Calculations on Mg-Ta co-doped h-BN-like AlN (25% Mg, 12.5% Ta of cation sites), constrained to be planar (epitaxially strained to the (0001) plane of the wurtzite phase at +3% biaxial strain, single Al30Mg12Ta6N48 SQS) with DFT-LDA (remark: not checked against measurements) yield a lattice constant a of 3.297 Å and a lattice constant c of 4.284 Å.